DFT results

Crystal & Symmetry & System & Functional & Closest argon–tellurium distance, charge state 0 [angstrom] \\
\hline
Bi$_{3}$SbTe$_{6}$ & R$\bar{3}$m & interstitial Ar atom, an ordered alloy & r²SCAN+rVV10 & 3.14 \\